Simulation summary

Ni-Pd compound NiPd (space group P-6m2), 1 + 1 superlattice
functional: r2SCAN
electronic density of states near the Fermi level (within about 0.4 eV): 1.500 states/eV per atom
electron spin polarization in an energy window around EF: -80.03 %
largest local magnetic moment (spin contribution): 0.919 μ_B

Pd4BiAs2PBr4 (space group P1), 1 + 1 superlattice
functional: PW91
electronic density of states near the Fermi level (within about 0.4 eV): 0.370 states/eV per atom

Ta2CN (space group P-6m2), 2 + 2 superlattice
functional: PBE
electronic density of states near the Fermi level (within about 0.4 eV): 0.499 states/eV per atom

ZrTiNbN3 (zirconium titanium niobium nitride) (space group P3m1)
functional: r2SCAN
electronic density of states near the Fermi level (within about 0.4 eV): 0.390 states/eV per atom

Hf-Pt-Al compound Hf2PtAl (space group Pmmm)
functional: LAK
electronic density of states near the Fermi level (within about 0.4 eV): 0.713 states/eV per atom

Ta4MoWCo2 (space group P4/nmm), 2 + 2 superlattice
functional: PBE
electronic density of states near the Fermi level (within about 0.4 eV): 0.686 states/eV per atom
electron spin polarization in an energy window around EF: 27.06 %
largest local magnetic moment (spin contribution): 1.072 μ_B

NiPdSi2 (nickel palladium silicide) (space group P21/m)
functional: PBEsol
electronic density of states near the Fermi level (within about 0.4 eV): 0.318 states/eV per atom

Ru4Zn2SnGe (space group P4/mmm), 1 + 1 superlattice
functional: MS2
electronic density of states near the Fermi level (within about 0.4 eV): 0.906 states/eV per atom